First-principles data

When VCoP [Pnma] is calculated with DFT (PBE), the mass density is 6.82 g/cm³, the decomposition energy (negative if stable) is -151 meV per atom, the atomization energy per atom is 5.48 eV/atom and the total density of states (TDOS) at EF is 0.78 per eV per atom. We ran DFT (r2SCAN) on TlSnS2 [Fd-3m] and found that its mass density is 6.47 g/cm³, its decomposition energy (negative if stable) is 98 meV per atom, its atomization energy per atom is 3.22 eV/atom and its total density of states (TDOS) at EF is 0.59 per eV per atom. We ran DFT-LDA on Ag3SO4 [Fm-3m] and found that its mass density is 6.82 g/cm³. When Rb2CdF4 [I4/mmm] is calculated with r2SCAN+rVV10, the mass density is 4.50 g/cm³, the decomposition energy (negative if stable) is 1 meV per atom and the atomization energy per atom is 3.73 eV/atom.